Calculated properties

Compound, System, Functional, Remark, Energy relative to 0.5 perovskite BaTiO3 + 0.5 perovskite NaNbO3 [meV per formula unit]
perovskite-type BaTiO₃ in which sodium replaces 4 of the barium atoms and niobium replaces 4 of the titanium atoms in 8 formula units, a single unstressed quasi-random cell, HSE06 on r²SCAN+rVV10 geometries, not checked against measurements, 95.9